surface reaction CH2C(O)CHC(C)O_ads → CH2C(CH)O_ads + CCO_ads over Ru(0001) / optB88-vdW//rev-vdW-DF2 (remark: not checked against measurements) / surface reaction energy ΔE, each adsorbate in its own cell 0.12 eV